Calculated properties

## Dion–Jacobson phase Nb₃Sr₂CsO₁₀
r2SCAN results
frequency of the strongest IR mode: 175 cm⁻¹
IR intensity of the most intense mode: 6689 km/mol
sum of infrared (IR) band intensities: 24104 km/mol
highest polar LO phonon frequency: 940 cm⁻¹

## NiIrF6 (space group R-3)
r²SCAN+U and HSE06 results
frequency of the strongest IR mode: 558 cm⁻¹
IR intensity of the most intense mode: 1084 km/mol
sum of infrared (IR) band intensities: 2083 km/mol
highest polar LO phonon frequency: 656 cm⁻¹

## ScZn₂BiO₆ (space group R3, no. 146)
r2SCAN results
frequency of the strongest IR mode: 377 cm⁻¹
IR intensity of the most intense mode: 3064 km/mol
sum of infrared (IR) band intensities: 8346 km/mol
highest polar LO phonon frequency: 653 cm⁻¹

## As₂TeSe₂ (space group C2/m, no. 12)
r²SCAN+rVV10 and r²SCAN results
frequency of the strongest IR mode: 52 cm⁻¹
IR intensity of the most intense mode: 641 km/mol
sum of infrared (IR) band intensities: 2436 km/mol
highest polar LO phonon frequency: 246 cm⁻¹

## Na₃VO₄·3H₂O (space group R3, no. 146)
r2SCAN results
frequency of the strongest IR mode: 3285 cm⁻¹
IR intensity of the most intense mode: 4772 km/mol
sum of infrared (IR) band intensities: 15823 km/mol
highest polar LO phonon frequency: 3333 cm⁻¹

## SnSiF6 (space group C2/c)
r2SCAN results
frequency of the strongest IR mode: 584 cm⁻¹
IR intensity of the most intense mode: 726 km/mol
sum of infrared (IR) band intensities: 3508 km/mol
highest polar LO phonon frequency: 850 cm⁻¹

## Mg₂SiO₄ (space group I4̄2d, no. 122)
r2SCAN results
frequency of the strongest IR mode: 921 cm⁻¹
IR intensity of the most intense mode: 1256 km/mol
sum of infrared (IR) band intensities: 4119 km/mol
highest polar LO phonon frequency: 1025 cm⁻¹

## wurtzstannite SnZnCu₂S₄
r2SCAN results
frequency of the strongest IR mode: 244 cm⁻¹
IR intensity of the most intense mode: 284 km/mol
sum of infrared (IR) band intensities: 1617 km/mol
highest polar LO phonon frequency: 362 cm⁻¹

## MgBiO₃ (space group R3̄, no. 148)
r2SCAN results
frequency of the strongest IR mode: 371 cm⁻¹
IR intensity of the most intense mode: 1501 km/mol
sum of infrared (IR) band intensities: 4589 km/mol
highest polar LO phonon frequency: 632 cm⁻¹

## NaBaP (space group P-62m)
r²SCAN+rVV10 and r²SCAN results
frequency of the strongest IR mode: 167 cm⁻¹
IR intensity of the most intense mode: 394 km/mol
sum of infrared (IR) band intensities: 1353 km/mol
highest polar LO phonon frequency: 262 cm⁻¹

## GaSiTe (space group R3̄m, no. 166)
r²SCAN+rVV10 and r²SCAN results
frequency of the strongest IR mode: 185 cm⁻¹
IR intensity of the most intense mode: 200 km/mol
sum of infrared (IR) band intensities: 221 km/mol
highest polar LO phonon frequency: 341 cm⁻¹

## AuAsTe (space group Pca2₁, no. 29)
r²SCAN+rVV10 and r²SCAN results
frequency of the strongest IR mode: 223 cm⁻¹
IR intensity of the most intense mode: 21.1 km/mol
sum of infrared (IR) band intensities: 76.5 km/mol
highest polar LO phonon frequency: 224 cm⁻¹

## Cu₂Bi₂O₂SeS (space group P4mm, no. 99)
r2SCAN results
frequency of the strongest IR mode: 265 cm⁻¹
IR intensity of the most intense mode: 2427 km/mol
sum of infrared (IR) band intensities: 8244 km/mol
highest polar LO phonon frequency: 504 cm⁻¹

## CaVO2 (space group R-3m)
r²SCAN+U and HSE06 results
frequency of the strongest IR mode: 424 cm⁻¹
IR intensity of the most intense mode: 1463 km/mol
sum of infrared (IR) band intensities: 2285 km/mol
highest polar LO phonon frequency: 605 cm⁻¹

## MoMg₂SrN₄ (space group Pmn2₁, no. 31)
r2SCAN results
frequency of the strongest IR mode: 734 cm⁻¹
IR intensity of the most intense mode: 2235 km/mol
sum of infrared (IR) band intensities: 8464 km/mol
highest polar LO phonon frequency: 905 cm⁻¹

## MnSb₂S₄ (space group C2/m, no. 12)
r²SCAN+rVV10 and HSE06 results
frequency of the strongest IR mode: 165 cm⁻¹
IR intensity of the most intense mode: 1676 km/mol
sum of infrared (IR) band intensities: 3888 km/mol
highest polar LO phonon frequency: 342 cm⁻¹